DFT results

## HfTiMoNi (space group F-43m), (110) surface, 8.8 Å film
PBEsol results
work function: 4.41 eV

## Ti5Fe4Rh(1 1 0) (space group P4/mmm), 4.2 Å thick layer
r2SCAN results
remark: doubtful
magnetic moment: 0.25 μB per atom

## Mg2VRh5B2 (space group P4/mbm), iron-for-vanadium substitution, 1/4 substitution
PBEsol results
density of states within about 0.4 eV of the Fermi level: 0.383 states/eV per atom
spin polarisation near the Fermi level: 2.45 %
net spin moment of the cell: 4.498 μB
largest spin moment on one atom: 3.045 μB

## Ru4Co, (0001) surface slab, thickness ≈ 11 Å, indexed as {111} in the underlying cubic cell, Fe substituted for the outermost Ru
PBEsol results
remark: doubtful
distance from a replaced site to the nearest atom of the rest of the film: 2.563 Å

## Tl2MnSnTe4 (space group I-42m)
PBEsol+DMFT results
remark: not the ground state
largest lasting moment of a d shell in the paramagnet: 4.812 μB
largest instantaneous moment of a d shell: 4.832 μB

## NbPd6Au2 (space group Immm)
r2SCAN results
mean distance from Au to its 12 nearest neighbours: 2.830 Å

## Sr2Ag2Ge(0 1 0) (space group C2/c), 11.9 Å thick layer
rev-vdW-DF2 results
density of states within about 0.2 eV of the Fermi level: 0.452 states/eV per atom

## LaScAgGa, (110) surface slab, around 13 Å in thickness
PBEsol results
density of states within about 0.2 eV of the Fermi level: 0.949 states/eV per atom

## Zn2Al7 (space group P-31m), (10-10) surface, 12.7 Å film
MACE-MPA-0 (machine-learned potential) results
surface energy: 0.80 J/m²

## cubic Ca2Sn(1 1 0) (space group Fm-3m), 10.6 Å thick layer
HSE06 results
calculated band gap: 0.98 eV
lab value: bulk Ca2Sn (Pnma): band gap 0.9 eV (298 K)

## WAlO4 (space group C2/m), Re substituting for W, 1 in 6
r2SCAN results
remark: doubtful: two programs disagree under PBEsol
substitution energy: 1.89 eV

## RbPbAs (space group P6_3mc), neutral arsenic vacancy, 24 atoms per supercell, pure elements as reference
r2SCAN results
remark: doubtful: the cell, or its vacuum, may be too small for this result
formation energy: 1.65 eV

## In4Te3S (space group Fmm2)
r2SCAN results
remark: doubtful: the gap is so narrow that the bands may be inverted
electron effective mass: 0.49 electron masses

## V5Sb4(1 1 0) (space group I4/m), 13.8 Å thick layer
r2SCAN results
work function: 4.42 eV

## Hf4SiP(1 0 1) (space group P4/mcc), 10.1 Å thick layer
rev-vdW-DF2 results
density of states within about 0.2 eV of the Fermi level: 0.607 states/eV per atom

## FeCo6NiPd (space group Cm)
r2SCAN results
formation energy: 0.00 eV per atom

## TaTi5In2 (space group I4/mmm)
PBEsol results
bulk modulus: 120 GPa

## Ba6RhPd2Au (space group R3), neutral interstitial nitrogen, 30-atom supercell
r2SCAN results
largest shift of a host atom: 0.382 Å

## Ta8Rh(1 1 0) (space group I4/mmm), 13.6 Å thick layer
PET-OMat-S (machine-learned potential) results
surface energy: 2.56 J/m²

## Pb2CdSe2Te(11-20) (space group P-3m1), 8.6 Å thick layer
PBEsol results
calculated smallest direct gap: 1.271 eV

## Ag2Al2SSe3(1 0 0) (space group C2), 5.4 Å thick layer
TASK results
calculated smallest direct gap: 2.458 eV

## Ni3Si (space group Pm-3m)
HSEsol results
density of states within about 0.4 eV of the Fermi level: 0.395 states/eV per atom

## MnGeN2 (space group Pna2_1), antimony-for-germanium substitution, 1/8 substitution
PBEsol+DMFT results
largest lasting moment of a d shell in the paramagnet: 4.745 μB
largest instantaneous moment of a d shell: 4.772 μB

## Ca2AgGaN(0 0 1) (space group P2_1/m), 14.7 Å thick layer
HSE06 results
work function: 2.46 eV